Within RPBE at r²SCAN's lattice, C on N's site next to O on N's site in BN (F-43m) (charge +1, C1 but nearly Cs symmetry) is found to have a mean distance from C to 3 B neighbours (for the defect's C, 96-site cell, one k-point) of 1.580 Å and a mean distance from O to 3 B neighbours (for the defect's O, 96-site cell, one k-point) of 1.626 Å.

Within r²SCAN+rVV10, the band of the antisymmetric Hf-N stretch of N bonded to two C and Hf (mixed with the rock of CH3 bonded to N; symmetric N-C stretch of CH3 bonded to N; one mode per cell) at the reacting site after the step Mg-O-H* + Hf(NMe2)4 → Mg-O-Hf(NMe2)3* + HNMe2 (earlier: MgCp2 binds at O-H and loses Cp as CpH, then H2O replaces the grafted group's Cp with OH, releasing CpH) on α-cristobalite SiO₂(101) with a single-silanol density of 4.9 nm⁻² (1.6 nm² surface cell) (remark: the product may have lower forms) is found to have a mean length of the stretching bonds of 2.026 Å, a Cartesian force constant between the bond's two atoms (along the bond) of 19.6 eV/Å² and a share of the named motion in the band of 49 %.